| Compound | Symmetry | Theory | Lowest optical phonon at the zone centre (negative if imaginary) [cm⁻¹] |
|---|---|---|---|
| K2YTe2F | Cmmm | PET-MAD-S 1.6 (machine-learned potential) | 17.01 |